The reaction O-Zr(C5H5)(NMe2)2* + NH3 → O-Zr(NH2)(NMe2)2* + CpH (co-reactant's ligand exchange; following O-H* + ZrCp(NMe2)3 → O-Zr(C5H5)(NMe2)2* + HNMe2; the grafted Zr is bonded to one O of the surface) on (101) face of α-cristobalite (SiO2) bearing 4.9 single silanols (≡Si–OH) per square nanometre (calculated in a cell of 1.63 square nanometers) was studied in transition-state theory on HSE06-D3(BJ)//r2SCAN+rVV10 with a ωB97M-V cluster correction (remark: r2SCAN+rVV10 missed its lab check on barriers; a barrierless path may exist; a higher saddle may lie on the way), where its log10 of the gas-surface reaction rate per available site (s⁻¹) at a reactant partial pressure of 1 Torr and 100 °C equals -11.7, its log10 of the gas-surface reaction rate per available site (s⁻¹) at a reactant partial pressure of 1 Torr and 200 °C equals -8.6, its log10 of the gas-surface reaction rate per available site (s⁻¹) at a reactant partial pressure of 1 Torr and 300 °C equals -6.5, its log10 of the gas-surface reaction rate per available site (s⁻¹) at a reactant partial pressure of 1 Torr and 400 °C equals -5.0, its log10 surface reaction rate constant (s⁻¹, from the adsorbed state, 100 °C) equals -9.4 and its log10 surface reaction rate constant (s⁻¹, from the adsorbed state, 200 °C) equals -4.7.